Within PET-OMat-S (machine-learned potential), MgRuNi<sub>2</sub>C in P4/mmm (remark: without LO-TO splitting) is found to have a highest optical phonon frequency at Γ of 538 cm^-1.

Y<sub>3</sub>Au<sub>2</sub>In in P4/mmm ((100) biaxial strain, ε = -1%) was studied in r²SCAN, where its average volume per atom equals 24 Å³ per atom.

Within PET-OMAD-S (machine-learned potential), Mg<sub>3</sub>Hg<sub>2</sub>ZnS<sub>6</sub> in P3m1 is found to have a C<sub>44</sub> of 14.47 GPa, a Hill-averaged Poisson ratio of 0.374, a longitudinal acoustic velocity (polycrystalline average) of 4.277 km/s, a v<sub>t</sub> (polycrystal) of 1.920 km/s and a Debye temperature from elastic wave velocities of 227.1 K.

ZrRh2 in Fd-3m was studied in HSE (remark: doubtful: it includes the strain energy of another functional's geometry), where its enthalpy of formation equals -0.7 eV atom⁻¹.

Within PET-OMat-S (machine-learned potential), Mn3Sn2Al in Cmmm (remark: not the ground state) is found to have an enthalpy of formation of 0.1 eV atom⁻¹.

Within PET-OMAD-S (machine-learned potential), ScHf4 in I4/m is found to have an average volume per atom of 22 Å³ per atom.

Sc<sub>3</sub>IrRh<sub>2</sub>Ga<sub>3</sub> in P-62m was studied in PET-OMAD-S (machine-learned potential), where its average volume per atom equals 16 Å³ per atom.

Within SCAN, KInO<sub>2</sub> in R-3m is found to have a calculated minimum direct band gap of 2.917 eV.